formula; case; method; remark; σ_peak (O K-edge absorption, 1st of 3 peaks) [Mb]; O K-edge XAS peak cross-section (peak 2 of 3) [Mb]; O K-edge absorption cross section at the 3rd of 3 peaks [Mb]
a-InGaZnO4 obtained at a quenching rate of 3 K ps⁻¹; "O atom (neighbours Ga at 1.81 Å (which has 4 O), Zn at 1.94 Å (5 O), Zn at 1.99 Å (3 O); 2.85 Å from the defect) at an O vacancy (charge 0; the missing O was bonded to 1 In, 1 Ga and 1 Zn; nearest metals In at 1.7 Å, Zn at 2.0 Å, Ga at 2.1 Å, Zn at 2.8 Å and Ga at 3.1 Å), 1 eV broadening, energy scale calibrated to ZnO's measured peak"; LAK with a full core hole on r²SCAN geometries; "not checked against measurements; a learned potential made the glass; it may ionize in a larger cell"; 1.11; 0.57; 0.45